Simulation summary

Calculations on an additional silver atom in the amorphous ZrB<sub>2</sub> matrix (geometry-optimized from the largest cavities, site average) with r²SCAN (remark: this method missed its lab check; a learned potential made the glass; single hops understate the barrier to diffusion) yield a lowest barrier for a single hop of 2.77 eV and an E<sub>sol</sub> at the saddle point of the easiest hop, referenced to bulk Ag of 4.04 eV.
Calculations on an additional tin atom in the amorphous Ru<sub>50</sub>Zr<sub>50</sub> matrix (geometry-optimized from the largest cavities, site average) with RPBE on r²SCAN geometries (remark: the same calculation in r2SCAN missed its lab check; a learned potential made the glass; other atoms move most in some hops; single hops understate the barrier to diffusion) yield a lowest barrier for a single hop of 1.26 eV.